First-principles data

At the r2SCAN level, the (210) facet of TiRhAs (Pnma, orthorhombic) shows a surface energy σ of 1.43 J/m2.
At the r2SCAN level, the (102) surface of YZnAs2 (P4/nmm) shows a surface energy σ of 0.51 J/m2.
At the r2SCAN level, the (101) facet of tetragonal magnesium difluoride shows a surface energy σ of 0.90 J/m2.
According to PBE, the (110) surface of ZrTiAs (P4/nmm) has a surface energy σ of 1.72 J/m2.